With rev-vdW-DF2, we obtain for the ALD surface step NH3* + O* → NH2* + OH* on Ru(0001) with 5.9 nm⁻² of preadsorbed O (1.02 nm² surface supercell) (remark: this method missed its lab check on clean surfaces' barriers) an activation barrier from reactants adsorbed at infinite separation of 1.26 eV, an Ea of the reverse step, with the products adsorbed apart as the reference of 0.41 eV and a ΔEa,app (covered − clean), with gas-phase reference states of 0.42 eV.